otherwise H-terminated Si(001)-2×1, band of the symmetric Ge-H stretch of GeH3 bonded to Ge (2 modes per cell) at the reacting site after the step Ge2H6(g) → GeH3* + GeH3* (at the two atoms of one dimer (bare Ge and bare Ge)), A_cell = 2.4 nm² by rev-vdW-DF2 (remark: not checked against measurements; the product may have lower forms) → out-of-plane IR intensity per cell 55 km/mol
amorphous SiO₂ slab bearing 4.1 OH per square nanometer of surface, band of the antisymmetric Si-O stretch of OH bonded to Si (mixed with the bend of OH bonded to Si; motion of the slab's own bonds; one mode per cell) at the reacting site before the step O-H* + SiMe3Cl → O-SiMe3* + HCl, A_cell = 1.5 nm² by rev-vdW-DF2 (remark: not checked against measurements; one small patch, and a learned potential made the glass) → out-of-plane IR intensity per cell 29 km/mol